## La₂HfSn₂ [No. 71]
r2SCAN results
volumetric mass density: 7.616 g/cm^3
mean nearest-neighbour distance: 3.108 angstrom
lattice parameter a: 4.545 angstrom
b-axis length: 6.602 angstrom
c lattice constant: 10.08 angstrom
mean distance between the hafnium site and the 4 closest atoms: 2.906 angstrom

## TaNbCo6 [Pmm2]
PBEsol results
E_form: -0.18 eV per atom

## Heusler TiNi₂Al, +1.6% biaxial strain parallel to (001), zero out-of-plane strain
LAK results
density of states within about 0.2 eV of the Fermi energy: 0.848 states/eV per atom
mean Fermi speed: 3.010 10⁵ m/s
strain energy: 7.763 meV/atom
⟨σ∥⟩ (tension positive): 5.413 GPa

## AgAlSe₂ [No. 115], under biaxial strain of -3% in the (001) plane
r2SCAN+D3(BJ) results
calculated band gap Eg: 1.43 eV
expt.: unstrained AgAlSe2 (chalcopyrite, I-42d): band gap = 2.55 eV

## Ir₃Co₄Ag [No. 8]
r2SCAN results
density of states within about 0.2 eV of the Fermi energy: 0.728 states/eV per atom
degree of spin polarisation around EF: -22.59 %
largest local magnetic moment (spin contribution): 2.115 μB

## Sr₄PbS₅ [No. 139]
SevenNet-l3i5 (machine-learned potential) results
remark: without LO-TO splitting
maximum zone-center phonon frequency (no LO-TO splitting): 241 cm⁻¹

## C₁₈H₄F₄N₄S₄ [No. 2], under an applied pressure of 3 GPa
HSE06+D3 results
electron band mass: 1.57 m_0

## FrTlMnF₅ [No. 47]
Hartree-Fock results
transverse acoustic velocity vT in polycrystalline form: 1.314 km s⁻¹
Debye temperature ΘD from the average sound velocity: 151.9 K

## ZrCo₆P₄ [No. 187]
SevenNet-0 (machine-learned potential) results
elastic constant C44: 69.21 GPa
Poisson's ratio from the Hill-averaged bulk and shear moduli: 0.357
speed of sound (longitudinal, polycrystalline): 6.082 km s⁻¹
transverse acoustic velocity vT in polycrystalline form: 2.869 km s⁻¹
Debye temperature ΘD from the average sound velocity: 425.9 K

## ScB₃N₄ [No. 215], P4̄2m ordering
RPA@r2SCAN results
remark: doubtful: a label or description may not fit the structure that was computed
energy relative to the P4̄3m ordering: -0.084 meV/atom

## Mg3Hg2Se5 [I-4m2], -0.75% biaxial strain in the (001) plane
LDA results
direction-averaged hole mass mh (harmonic mean): 0.281 m_0

## Cu₂AuGaSe₄ [No. 121], under biaxial strain of +1% in the (100) plane
LDA results
remark: doubtful: the average over energy may be far from the value at the Fermi level itself, and can even change the other way
density of states within about 0.2 eV of the Fermi energy: 0.618 states/eV per atom

## CrFe₃ [No. 166]
BLYP results
remark: doubtful
E_form: 0.08 eV per atom

## Cu2ZnSnS4 [Fmm2]
HSE06 results
calculated band gap Eg: 1.21 eV

## CsCaClBr₂ [No. 63]
LDA results
direction-averaged hole mass mh (harmonic mean): 0.946 m_0

## CrPtPd₆ [No. 123]
r2SCAN+SOC results
magnetic moment per atom: 0.30 μ_B/atom